{"formula": "a free-standing (011) film of 8 cation layers cut from polar orthorhombic (Pca21) Hf0.5Zr0.5O2", "case": "polar axis c, Hf and Zr in alternate planes, at -3% biaxial strain, bare, faces named by its polarization as cut", "xc": "r²SCAN+rVV10", "remark": "not checked against measurements", "E_rel of the parent bulk at equal strain (ref. unstrained bulk m-phase, P21/c) [meV per cation]": 115.3}
{"formula": "free-standing (011) slab of polar orthorhombic (Pca21) HfO2 with 8 cation layers", "case": "polar c direction, ε_∥ = +3% (biaxial), both faces bare, their signs taken from the polarization as cut", "xc": "LDA on r²SCAN+rVV10 geometries", "remark": "not checked against measurements", "E_rel of the parent bulk at equal strain (ref. unstrained bulk m-phase, P21/c) [meV per cation]": 152.2}
{"formula": "a free-standing (001) film of 6 cation layers cut from polar orthorhombic (Pca21) ZrO2", "case": "polar axis c, at -3% biaxial strain, bare, faces named by its polarization as cut", "xc": "r²SCAN+rVV10", "remark": "not checked against measurements", "E_rel of the parent bulk at equal strain (ref. unstrained bulk m-phase, P21/c) [meV per cation]": 128.3}